DFT results

ferroelectric LiTaO3, iron atom occupying a lithium lattice site | DD-RSH-CAM | closest iron–oxygen distance, charge state +1 2.08 angstrom | Fe off-site displacement, q = +1 0.11 angstrom | closest iron–oxygen distance, charge state 0 2.02 angstrom | Fe off-site displacement, q = 0 0.14 angstrom | closest iron–oxygen distance, charge state -1 2.05 angstrom | Fe off-site displacement, q = -1 0.14 angstrom